Calculations on the Be–vacancy complex (BeC–VC) in cubic diamond (carbon) (charge -3, spin 1/2, about Cs symmetry, nucleus: C with 3 C at 1.49 to 1.52 Å, 2.68 Å from the atom with the most spin) with r²SCAN on HSE06 geometries (remark: in a test radical the isotropic part was over 25% off the all-electron value) yield a carbon-13 contact hyperfine coupling of -8.89 MHz and a ¹³C anisotropic hyperfine parameter b (A∥ = a + 2b) of -0.43 MHz.
With r²SCAN on HSE06 geometries, we obtain for the C–C complex (CSi–CSi) in 4H-silicon carbide (4H polytype, charge +1, spin 1/2, on the quasi-cubic site of Si and the quasi-cubic site of Si, about C1 symmetry, nucleus: C with 4 Si at 1.87 to 1.90 Å, 2.92 Å from the atom with the most spin) (remark: in a test radical the isotropic part was over 25% off the all-electron value) a carbon-13 contact hyperfine coupling of 17.9 MHz and a ¹³C anisotropic hyperfine parameter b (A∥ = a + 2b) of 4.90 MHz.